* Hf3WSc2YN8 (C2/m): OFR2 DOS within ~0.4 eV of EF 0.300 states/eV per atom
* PtTeCl2 (P21/m), O incorporated on the Cl sublattice (1-fold site), substitution level 1/16: r2SCAN+rVV10 lattice parameter a 7.902 Å, b 3.713 Å, unit-cell edge length c 7.419 Å, mean nearest-neighbor distance dNN of the dopant site 1.855 Å, volume change per atom -0.087 %
* W2VSi6 (110) surface (I4/mmm), slab thickness = 9.0 Å: HSE06 hybrid DFT (remark: doubtful: it includes the strain energy of another functional's geometry) E_surf 2.55 J/m2
* Ti4CO5 (100) surface (C2/m), slab thickness = 6.1 Å: r2SCAN meta-GGA ⟨dNN⟩ 1.974 Å, separation of the film's two opposite outermost atomic planes 3.971 Å, shortest nearest-neighbor distance 1.943 Å
* Bi2GaZr3Hf3 (P-62m): rev-vdW-DF2 DOS within ~0.4 eV of EF 0.431 states/eV per atom
* ZrLi2K2Te4 (C2), Sb incorporated on the Zr sublattice, substitution level 1/4: r2SCAN meta-GGA substitution energy E_sub 3.55 eV
* Zn3MgSeTe3 (010) surface (Cm), slab thickness = 6.4 Å: r2SCAN+D3(BJ) (remark: doubtful: it includes the strain energy of another functional's geometry) E_surf 0.42 J/m2
* SiC, P substituting for Si in a sheet, 6.25% P: DFT-LDA theoretical largest Eg near the Fermi energy 1.903 eV, theoretical energy gap between occupied and unoccupied states 0.149 eV
* PaP2 (P4/nmm), Y substituting for Pa, 1 in 8: HSE06 hybrid DFT (remark: doubtful: it includes the strain energy of another functional's geometry) substitution energy E_sub -0.04 eV
* Mn2CoAl (F-43m): OFR2 (remark: doubtful: the moment doesn't fit the electron count, so bands are partly filled on this k-mesh) maximum atom-resolved spin moment 3.453 μB
* Rh2NdB2C (100) surface (I4/mmm), slab thickness = 3.8 Å: DFT (PBEsol) maximum atom-resolved spin moment 3.061 μB
* Mg2YCu2Ge2 (R-3m), As substituting for Ge, 1 in 14: r2SCAN+rVV10+SOC (remark: doubtful: it includes the strain energy of another functional's geometry) substitution energy E_sub -0.06 eV
* NiMg5 (P4/mmm): EAM (force field) (remark: doubtful: it relaxed to a cell whose proportions differ from the given one's by over 8%) Hill shear modulus 19.76 GPa, VRH-averaged elastic modulus E 51.80 GPa, elastic constant C11 79.23 GPa, elastic constant C12 19.03 GPa, elastic constant C13 39.11 GPa, elastic constant C33 57.74 GPa
* HgSe (Pnma): DSH theoretical band gap 1.88 eV [experiment: HgSe (F-43m): band gap = 0.0 eV (zero-gap material)]
* delafossite PdCoO2 (R-3m): AM05 DOS within ~0.4 eV of EF 0.418 states/eV per atom
* GaIr3Y2 (P63/mmc): DFT (PBEsol) (remark: without LO-TO splitting) maximum zone-center phonon frequency (no LO-TO splitting) 259 cm^-1
* Co3YO6 (C2/m), Mn incorporated on the Co sublattice (site 1 of 2), substitution level 1/9: HSE06 hybrid DFT (remark: doubtful) theoretical largest Eg near the Fermi energy 2.548 eV
* PbSr2F6 (Immm): PET-MAD-S 1.6 (machine-learned potential) θD from the mean sound velocity 313.6 K
* PtTa (101) surface (P4/mmm), slab thickness = 4.6 Å: DFT-LDA (remark: doubtful) DOS within ~0.2 eV of EF 1.031 states/eV per atom
* GaAl4As5 (I-4m2): DFT-LDA (remark: doubtful) me* 0.13 m_e
* monoclinic MnCoLa2O6 (010) surface, slab thickness = 8.1 Å: DFT (PBEsol) magnetization M 0.49 Bohr magnetons per atom
* 2H-MoSe2 (P63/mmc), Co incorporated on the Mo sublattice, substitution level 1/8: B1WC net spin magnetic moment per cell 1 μB, maximum atom-resolved spin moment 1.443 μB
* CoZr2S4 (Cm), P incorporated on the S sublattice (site 4 of 4), with 5% phosphorus: r2SCAN meta-GGA DOS within ~0.4 eV of EF 0.222 states/eV per atom, spin polarization P close to the Fermi level -62.90 %, net spin magnetic moment per cell 6.025 μB, maximum atom-resolved spin moment 1.708 μB
* Sn2Au (001) surface (C2/c), slab thickness = 8.6 Å: r2SCAN meta-GGA E_vac − EF 4.51 eV
* Al2Co2Ir2MnTi (P-4m2), neutral Co-on-Ti antisite, vs. pure elements, 32 atoms/cell: r2SCAN+rVV10 (remark: doubtful: it includes the strain energy of another functional's geometry) formation energy E_f 2.27 eV
* Nb2SrKO6 (Cmmm), Se incorporated on the O sublattice (site 2 of 2), substitution level 1/18: DFT (PBEsol) DOS within ~0.4 eV of EF 0.189 states/eV per atom
* CrTl2AgCl6 (C2/m): mBEEF magnetization M 0.30 Bohr magnetons per atom
* Pb8SSe3Te4 (R-3m), neutral interstitial H atom, simulation box of 32 atoms: HSE06 hybrid DFT theoretical largest Eg near the Fermi energy 0.739 eV, theoretical energy gap between occupied and unoccupied states 0.000 eV
* AlAg (P63/m): OFR2 (remark: doubtful) DOS within ~0.4 eV of EF 0.193 states/eV per atom
* Mo3NbTa4 (Pmmm), neutral Mo-on-Ta antisite (next to 4 Mo and 4 Nb), vs. pure elements, 32 atoms/cell: r2SCAN+SOC (remark: doubtful: it includes the strain energy of another functional's geometry) formation energy E_f -0.19 eV
* Co2RuMo3Si3 (11-20) surface (P3m1), slab thickness = 3.9 Å: HSEsol DOS within ~0.2 eV of EF 0.492 states/eV per atom
* TiTa5Nb6 (Immm): r2SCAN meta-GGA formation energy per atom 0.02 eV atom⁻¹